GaAl3P4 [P-43m, cubic], gallium-site gold (Au_Ga), an ordered alloy by DD-RSH-CAM -> Au–P nearest-neighbour bond length for charge 0 2.41 Å, distance of the Au atom from the lattice site, charge 0 0.14 Å, Au–P nearest-neighbour bond length for charge -1 2.44 Å, distance of the Au atom from the lattice site, charge -1 0.02 Å, Au–P nearest-neighbour bond length for charge -2 2.44 Å, distance of the Au atom from the lattice site, charge -2 0.01 Å
InAlP2 [P-4m2, tetragonal], interstitial gold atom (Au_i) by HSE06 -> Au–P nearest-neighbour bond length for charge +1 2.36 Å, Au–P nearest-neighbour bond length for charge 0 2.29 Å, Au–P nearest-neighbour bond length for charge -1 2.30 Å
zinc-blende gallium phosphide, interstitial gold atom (Au_i) by HSE06 -> Au–P nearest-neighbour bond length for charge +1 2.34 Å, Au–P nearest-neighbour bond length for charge -1 2.27 Å